DFT results

| formula | space group | theory | min. optical phonon freq. at Γ (imag. as negative) [cm-1] |
|---|---|---|---|
| InGaS₃ | R-3, rhombohedral | MACE-MPA-0 (machine-learned potential) | 60.46 |